wurtzite GaN (space group P63mc), Fe on Ga's site next to P on N's site, charge -1, spin 2, about Cs symmetry, nucleus: Ga with 4 N at 1.95 Å, 4.74 Å from the atom with the most spin
functional: r2SCAN on HSE06 geometries
nuclear quadrupole coupling constant (NQCC) of gallium-69: 1.08 MHz
spin density integrated over the atom's Voronoi cell: 0.008 electrons

beta-gallium sesquioxide, Be_{Ga}–V_{Ga} complex, charge -1, spin 1/2, on the Ga site with 4 O at a mean 1.84 Å and the Ga site with 6 O at a mean 2.00 Å, about C1 symmetry, nucleus: Ga with 6 O at 1.89 to 2.20 Å, 2.2 Å from the atom with the most spin
functional: PBEsol on HSE06 geometries
remark: this charge is never the stable one; the ground state is unsure
nuclear quadrupole coupling constant (NQCC) of gallium-69: 13.4 MHz
spin density integrated over the atom's Voronoi cell: 0.001 electrons